First-principles data

Calculations on Ca3Y3Pd4 (Amm2) with r2SCAN yield a bare intraband plasma frequency ħω_p of 2.60 eV, a minimum unscreened plasma energy over polarizations of 2.35 eV, a lowest plasmon energy of 7.33 eV, a plasmonic quality factor −ε1/ε2 at 633 nm of 0.40, a percentage of solar radiation absorbed by an opaque slab of 40 % and a visible light transmittance of a 10 nm film of 37 %.